InSbS₃ (P2₁/m)
functional: optB86b-vdW
E_form: -0.44 eV/atom